PBEsol gives Ruddlesden-Popper Sr4Hf3O10 (stress-free, space group P21/c) (remark: not checked against measurements; the Ruddlesden-Popper cell can't hold tilts that may lower it) a lowest optical phonon frequency ω(Γ) for the 34-atom cell with no LO-TO correction of 58 cm⁻¹ and a Gamma-point frequency of the top optical branch (34-atom cell, nonanalytic term omitted) of 805 cm⁻¹.
scalar-relativistic r2SCAN gives the magnesium–copper neutral-atom pair in isolation (lowest of the calculated electronic states) a highest occupied molecular orbital energy at a separation of 1 Å of -3.72 eV, a highest occupied molecular orbital energy at a separation of 1.1 Å of -3.64 eV, a highest occupied molecular orbital energy at a separation of 1.2 Å of -3.63 eV, a highest occupied molecular orbital energy at a separation of 1.3 Å of -3.65 eV, a highest occupied molecular orbital energy at a separation of 1.4 Å of -3.67 eV and a highest occupied molecular orbital energy at a separation of 1.5 Å of -3.71 eV.
ωB97M-V//ωB97X-D3(BJ) predicts that gaseous Rh(OMe)3 (name: trimethoxorhodium) has a ground-state 2S + 1 value of 1.
ωB97X-D3(BJ) gives gaseous SnH(CF3) (name: hydrido(trifluoromethyl)tin) a zero point energy (ZPE) of 0.504 eV, a harmonic wavenumber of the lowest-frequency vibration of 53 cm⁻¹ and a highest vibrational frequency in the harmonic approximation of 1807 cm⁻¹.
r2SCAN+rVV10 gives H2O2 adsorbed on the amorphous SiO2 surface carrying 4.1 OH per square nanometre (adsorbed as the whole molecule, 0.69 per square nanometre) (remark: one small patch, and a learned potential made the glass; the surface is metastable, as it has a lower form) a surface distortion energy of 0.07 eV, a deformation energy of the adsorbate of 0.02 eV, an interaction energy of adsorbate and substrate frozen in their adsorbed geometries of -0.90 eV, a non-local van der Waals contribution to the adsorption energy of -0.16 eV, a ΔZPE_ads of 0.07 eV and a highest-frequency harmonic mode of the adsorbate of 3699 cm⁻¹.
B3LYP-D4/C-PCM predicts that the fourth transition state in the aqueous cleavage of the Si-O bond of Si(OSiH3)2F-OSiH3 (a cluster model of SiO2) by water (3 further explicit waters, in pure water, associative path; at this point: Si-O breaks) has a Si–O distance to the leaving group of 2.281 Å and an abs(ν_imag) of 127 cm⁻¹.
PBE0-D3(BJ)//ωB97X-D3(BJ) gives the gas-phase dissociative electron attachment e⁻ + RhCp(py) → Rh(py)⁻ (rearranged) + Cp (py: pyridine) (remark: not checked against measurements) a thermochemical onset at 0 K of 3.04 eV.
r²SCAN gives an As dangling bond (backed by two Ga and one Al) near the interface of Al2O3 on As-terminated GaAs(001) (1.0 Å into the GaAs from interface 2, the lower As-terminated (001) face of GaAs against Al2O3, total charge +1, reaction: among the atoms of As-H + H in a bond of the channel, a step that breaks As-Al and As-H and forms As-H and Ga-As) (remark: one path at one site in one model; not checked against measurements) a ΔE_rxn of -0.99 eV.
PBE0-D3(BJ)/SMD//B3LYP-D4 predicts that neutral aqueous hydrolysis of Si(OH)F2–OSiH3 (a cluster mimicking SiO2) at the Si–O bond (pure water, 3 explicit water molecules added, via the associative pathway) (remark: this method missed its lab check) has a ΔG‡ at 25 °C (maximum rise in G from the reactants or any prior minimum) of 44.3 kJ/mol and a log₁₀(k_TST/s⁻¹) per bond (pure H₂O, 25 °C) of 5.0.
r2SCAN+rVV10 predicts that a single Ti atom on unsupported monolayer hexagonal BN with one B vacancy at 4% equibiaxial tensile strain (at the saddle point for penetration through the sheet) has a magnitude of z relative to the sheet midplane of 0.00 Å, a q_Bader(Ti) of 1.68 e, a Hirshfeld spin moment of Ti of 0.91 μ_B, a total spin magnetic moment of 1 μ_B, a shortest titanium–nitrogen distance of 1.83 Å and a deformation energy, E_def, of the 2D sheet of 0.51 eV.
r2SCAN ΔSCF predicts that a vacancy on the Zr sublattice in monoclinic zirconium dioxide (P21/c, No. 14) (charge -4, atom: O with 2 Zr at 1.93 to 2.02 Å, 2.2 Å from the defect) (remark: such values missed their lab check) has a ΔE_B(O 1s) relative to the same site in the perfect lattice of -1.48 eV, an O 1s BE shift referenced to the mean over O sites in the pristine host of -1.70 eV, an initial-state O 1s binding-energy shift with respect to the corresponding site in the pristine crystal of -1.35 eV and a final-state term of the O 1s CLS (referenced to the equivalent site in the defect-free bulk) of -0.13 eV.
r2SCAN-D4//ωB97X-D3(BJ) predicts that the gas-phase dissociative ionization e⁻ + B(allyl)Me2 → BMe2⁺ + allyl + 2 e⁻ (remark: not checked against measurements) has a thermochemical onset at 0 K of 9.43 eV.
ωB97X-D3(BJ) predicts that the gas-phase reaction Si(CH3)2(N(CH3)2)2 + SiH(OSiH3)3 → SiH(CH3)2(N(CH3)2) + Si(OSiH3)3(N(CH3)2) (second reactant: a molecular model of a hydride; surface modeled: silica) has an entropy change of the reaction at 298 K and 1 bar of 23.3 J/(mol K) and a ΔZPE_rxn of -1.4 kJ/mol.
HISS predicts that Sb on Si's site next to interstitial Cl in diamond cubic Si (Fd-3m) (net spin 1 μB at charge +1 and 0 μB at charge 0, in a metastable form at charge +1) (remark: it has rearranged away from the named sites; one charge is never the lowest (negative U); the pair isn't bound at some charges; one vibration describes it poorly; such barriers missed their lab check, and real ones can be far lower) has an activation barrier for capture of a hole at charge 0, Marcus model of 0.30 eV.
CCSD(T)//ωB97X-D3(BJ) gives gaseous GeH2(OH)2 (name: dihydroxygermane) (remark: not checked against measurements) a vertical ionization energy of 11.55 eV and an IE_ad of 10.78 eV.
DD-PBE0 on HSE06 geometries predicts that a substitutional Pt impurity at the Ga site in IGZO (InGaZnO4) (P2/m, No. 10) (Ga and Zn ordered in rows, charge +2, spin 1/2, about C1 symmetry, nucleus: Ga with 5 O at 1.85 to 2.17 Å, 3.42 Å from the atom with the most spin) has a ⁶⁹Ga quadrupole coupling constant of 22.5 MHz and a net unpaired spin inside the atomic Voronoi polyhedron of 0.008 electrons.